Simulation summary

gaseous IrH(PF3)4
functional: ωB97M-V//PBE0-D3(BJ)
ground-spin-state multiplicity: 1

Se/h-BN (one atom on a free-standing monolayer with a single N vacancy), the relaxed defect's two sides differ, and one is called the upper
functional: transition-state theory on HSE06-D3(BJ) on r²SCAN+rVV10 geometries
remark: not checked against measurements; only between two bound sites, not for getting free; leaving the opening costs more; rough, by a factor of ten or more; no tunnelling
log10 of the rate of crossing the barrier through the sheet in s⁻¹ (from where it lands from above, 25 °C): -43.0
log10 of the rate of crossing the barrier through the sheet in s⁻¹ (from where it lands from above, 400 °C): -12.2

Nb in Im-3m, Mn migration by the vacancy mechanism, path: the lowest for long-range travel, on Nb's site, paired with a vacancy of Nb
functional: GGA-PBEsol
remark: an unconfirmed saddle; this method missed its lab check
migration volume (positive if pressure raises the barrier): 4.2 Å^3

aqueous C4H4O5²⁻, singlet, protonated at alcohol O; ligand, in any protonation state: L-malate
functional: B3LYP-D4/C-PCM with no outer waters
r(O–H) for the most positive H: 0.980 Å
vibrational ZPE: 221.4 kJ/mol